[PET-MAD-S 1.6 (machine-learned potential)] Sr₂Rb₂AsSb [P4mm]: G_VRH = 8.27 GPa, VRH Young's modulus = 21.44 GPa, elastic stiffness constant C11 = 37.53 GPa, elastic stiffness constant C12 = 2.27 GPa, elastic stiffness constant C13 = 12.60 GPa, elastic stiffness constant C33 = 28.21 GPa
[GGA-PBEsol] Hg₂Cd₂SeSTe₂ [Pm]: G_VRH = 13.76 GPa, VRH Young's modulus = 37.65 GPa, frequency of the highest optical mode at Γ in the computed cell = 248.4 cm^-1, energy of mixing ΔE_mix (reference states: CdHgSeTe and CdHgSTe, both in space group Pm) = 4.404 meV atom⁻¹, Poisson's ratio ν_H in the Hill approximation = 0.368, polycrystalline longitudinal sound velocity = 3.115 km s⁻¹
[optB88-vdW] GaNiTa [F4̄3m]: G_VRH = 88.03 GPa, VRH Young's modulus = 224.9 GPa, elastic stiffness constant C11 = 274.4 GPa, elastic stiffness constant C12 = 115.4 GPa, elastic stiffness constant C44 = 94.20 GPa
[PET-OMAD-S (machine-learned potential)] SnSi₅ [Cmc2₁]: G_VRH = 36.77 GPa, VRH Young's modulus = 93.18 GPa, Poisson's ratio ν_H in the Hill approximation = 0.267, Vickers hardness predicted by an empirical model = 5.552 GPa, polycrystalline longitudinal sound velocity = 6.163 km s⁻¹, transverse wave speed c_T in a polycrystalline solid = 3.474 km s⁻¹
[SevenNet-0 (machine-learned potential)] CdPbO3 [R-3]: G_VRH = 33.82 GPa, VRH Young's modulus = 91.83 GPa, elastic stiffness constant C11 = 185.9 GPa, elastic stiffness constant C12 = 106.1 GPa, elastic stiffness constant C13 = 72.14 GPa, elastic stiffness constant C33 = 127.2 GPa
[CHGNet 0.3.0 (machine-learned potential)] CoGaF6 [R-3]: G_VRH = 18.67 GPa, VRH Young's modulus = 47.07 GPa, elastic stiffness constant C11 = 48.83 GPa, elastic stiffness constant C12 = 11.99 GPa, elastic stiffness constant C13 = 30.18 GPa, elastic stiffness constant C33 = 74.56 GPa
[SevenNet-0 (machine-learned potential)] Y₃GdO₄F₄ [Cm]: G_VRH = 57.25 GPa, VRH Young's modulus = 148.6 GPa, frequency of the highest optical mode at Γ in the computed cell = 529.4 cm^-1, energy of mixing ΔE_mix (reference states: GdOF and YOF, both in space group R3̄m) = 1.046 meV atom⁻¹, Poisson's ratio ν_H in the Hill approximation = 0.298, polycrystalline longitudinal sound velocity = 5.903 km s⁻¹
[MACE-MPA-0+D3(BJ) (machine-learned potential)] PtN₂O₂ [R3̄m]: G_VRH = 28.65 GPa, VRH Young's modulus = 72.57 GPa, elastic stiffness constant C11 = 193.9 GPa, elastic stiffness constant C12 = 64.99 GPa, elastic stiffness constant C13 = 2.06 GPa, elastic stiffness constant C33 = 54.30 GPa
[PET-OMAD-S+D3(BJ) (machine-learned potential)] LiZnAsO4 [I-4]: G_VRH = 19.41 GPa, VRH Young's modulus = 52.49 GPa, elastic stiffness constant C11 = 74.28 GPa, elastic stiffness constant C12 = 42.01 GPa, elastic stiffness constant C13 = 57.84 GPa, elastic stiffness constant C33 = 77.53 GPa
[GGA-PBEsol] Sr₃Ra₃Te₂O₄ [P1̄]: G_VRH = 11.90 GPa, VRH Young's modulus = 31.49 GPa, Poisson's ratio ν_H in the Hill approximation = 0.323, polycrystalline longitudinal sound velocity = 2.788 km s⁻¹, transverse wave speed c_T in a polycrystalline solid = 1.426 km s⁻¹
[PET-MAD-S 1.6+D3(BJ) (machine-learned potential)] LiAgTeBr6 [R3]: G_VRH = 8.33 GPa, VRH Young's modulus = 21.25 GPa, frequency of the highest optical mode at Γ in the computed cell = 239.1 cm^-1, Poisson's ratio ν_H in the Hill approximation = 0.276
[MACE-MPA-0 (machine-learned potential)] Sc2Fe2Al [Immm]: G_VRH = 44.22 GPa, VRH Young's modulus = 114.2 GPa, Poisson's ratio ν_H in the Hill approximation = 0.291, polycrystalline longitudinal sound velocity = 5.693 km s⁻¹, transverse wave speed c_T in a polycrystalline solid = 3.090 km s⁻¹, θ_D from elastic constants = 404.1 K
[DFT-LDA] SnTlI₃ [R3̄]: G_VRH = 2.19 GPa, VRH Young's modulus = 6.29 GPa, elastic stiffness constant C11 = 21.89 GPa, elastic stiffness constant C12 = 19.33 GPa, elastic stiffness constant C13 = 14.90 GPa
[GGA-PBEsol] ordered InP₀.₈₇₅As₀.₁₂₅ [R3m]: G_VRH = 31.50 GPa, VRH Young's modulus = 81.40 GPa, elastic stiffness constant C11 = 114.1 GPa, elastic stiffness constant C12 = 44.20 GPa, elastic stiffness constant C13 = 37.16 GPa
[PET-MAD-S 1.6+D3(BJ) (machine-learned potential)] Hg₇S₂Se₃Te₂ [R3m]: G_VRH = 12.34 GPa, VRH Young's modulus = 34.08 GPa, elastic stiffness constant C11 = 68.65 GPa, elastic stiffness constant C12 = 37.66 GPa, elastic stiffness constant C13 = 34.49 GPa, elastic stiffness constant C33 = 77.06 GPa
[PET-MAD-S 1.6 (machine-learned potential)] HfZr4MoN6 [P3m1]: G_VRH = 156.5 GPa, VRH Young's modulus = 382.6 GPa, elastic stiffness constant C11 = 451.2 GPa, elastic stiffness constant C12 = 116.5 GPa, elastic stiffness constant C13 = 109.8 GPa, elastic stiffness constant C33 = 491.1 GPa
[PET-MAD-S 1.6 (machine-learned potential)] GaZn₂LaGe [Imm2]: G_VRH = 35.34 GPa, VRH Young's modulus = 91.03 GPa, Poisson's ratio ν_H in the Hill approximation = 0.288, polycrystalline longitudinal sound velocity = 4.107 km s⁻¹, transverse wave speed c_T in a polycrystalline solid = 2.241 km s⁻¹, θ_D from elastic constants = 276.7 K
[PET-MAD-S 1.6 (machine-learned potential)] YAlWS6 [P312]: G_VRH = 24.47 GPa, VRH Young's modulus = 66.52 GPa, elastic stiffness constant C11 = 141.3 GPa, elastic stiffness constant C12 = 72.13 GPa, elastic stiffness constant C13 = 58.25 GPa, elastic stiffness constant C33 = 83.53 GPa
[PET-OMat-S (machine-learned potential)] AgNiPt₈ [P2/m]: G_VRH = 52.44 GPa, VRH Young's modulus = 145.5 GPa, frequency of the highest optical mode at Γ in the computed cell = 212.7 cm^-1, energy of mixing ΔE_mix (reference states: Pt₄Ni and Pt₄Ag, both in space group R3̄m) = 29.17 meV atom⁻¹, Poisson's ratio ν_H in the Hill approximation = 0.387, polycrystalline longitudinal sound velocity = 3.904 km s⁻¹
[MACE-MPA-0 (machine-learned potential)] Sc₃SeP₂ [Immm]: G_VRH = 66.31 GPa, VRH Young's modulus = 158.9 GPa, Poisson's ratio ν_H in the Hill approximation = 0.198, polycrystalline longitudinal sound velocity = 6.664 km s⁻¹, transverse wave speed c_T in a polycrystalline solid = 4.087 km s⁻¹, θ_D from elastic constants = 501.4 K
[PET-OMAD-S (machine-learned potential)] B₃P₂Bi [P3m1]: G_VRH = 92.46 GPa, VRH Young's modulus = 223.9 GPa, elastic stiffness constant C11 = 259.9 GPa, elastic stiffness constant C12 = 74.53 GPa, elastic stiffness constant C13 = 50.23 GPa, elastic stiffness constant C33 = 291.7 GPa
[PET-OMAD-S (machine-learned potential)] GaAlPBi [P4̄m2]: G_VRH = 23.46 GPa, VRH Young's modulus = 61.83 GPa, elastic stiffness constant C11 = 92.81 GPa, elastic stiffness constant C12 = 31.02 GPa, elastic stiffness constant C13 = 47.31 GPa, elastic stiffness constant C33 = 71.92 GPa
[GGA-PBEsol] Pb₄SSe₂Te [Cmmm]: G_VRH = 29.28 GPa, VRH Young's modulus = 74.03 GPa, Poisson's ratio ν_H in the Hill approximation = 0.264, polycrystalline longitudinal sound velocity = 3.330 km s⁻¹, transverse wave speed c_T in a polycrystalline solid = 1.885 km s⁻¹, θ_D from elastic constants = 203.4 K
[N12] Ga₂In₃P₄Sb [R3m]: G_VRH = 33.16 GPa, VRH Young's modulus = 85.15 GPa, elastic stiffness constant C11 = 116.5 GPa, elastic stiffness constant C12 = 39.73 GPa, elastic stiffness constant C13 = 35.39 GPa, elastic stiffness constant C33 = 138.6 GPa